[r²SCAN+rVV10] RbI(100) [Fm-3m]/NaCl(100) [Fm-3m]: work of separation = 0.174 J/m², shortest distance across = 3.39 Å, interface dipole = -0.252 eV
[r²SCAN+rVV10] P6/mmm ZrB2(11-20) on R-3 CaPdF6(01-12) (remark: this method failed a lab check: work of separation): work of separation = 4.00 J/m²
[r²SCAN+rVV10] NiGe(011) [Pnma]/NiSi(011) [Pnma]: work of separation = 3.63 J/m², shortest distance across = 2.32 Å, contact potential = 0.0864 eV
[r²SCAN+rVV10] I4/mmm NbGa3(001) on Fm-3m Rh(100), fit 2: work of separation = 4.51 J/m², shortest distance across = 2.39 Å, contact potential = -0.503 eV
[r²SCAN+rVV10] Ca3BN3(110) [P4/mmm]/InOF(100) [Fddd]: work of separation = 1.91 J/m², shortest distance across = 2.08 Å, interface dipole = -2.84 eV
[r²SCAN+rVV10] Ti2GaC(0001) [P63/mmc]/TaO2(110) [P42/mnm]: work of separation = 3.56 J/m², shortest distance across = 1.87 Å, contact potential = 0.566 eV
[r²SCAN+rVV10] Pm-3m ErMg(100) on P63/mmc Hf3Al3C5(0001): work of separation = 2.49 J/m², shortest distance across = 2.81 Å, contact potential = -0.186 eV
[r²SCAN+rVV10] Os(0001) on N-ended Ta2N(−12−11) (ε-Fe2N structure): work of separation = 4.36 J/m², work of adhesion (at most twice the metal's surface energy) = 4.36 J/m², contact angle = 78.7 degrees, spacing = 1.57 Å
[r²SCAN+rVV10] Fd-3m SrPd2(110) on P-4m2 InGaP2(112) [zincblende (110)] (remark: this method failed a lab check: work of separation): work of separation = 1.92 J/m²
[r²SCAN+rVV10] MnO2(100) [P42/mnm]/CdSiAs2(110) [I-42d]: work of separation = 1.31 J/m², shortest distance across = 1.67 Å, interface dipole = 2.15 eV
[r²SCAN+rVV10] Fm-3m KF(100) on Pna21 CdP2(100): work of separation = 0.423 J/m², shortest distance across = 2.38 Å, interface dipole = -1.64 eV
[r²SCAN+rVV10] P63/mmc Ti3Al(0001) on P4/nmm BaZrN2(001) (remark: this method failed a lab check: work of separation): work of separation = 1.35 J/m²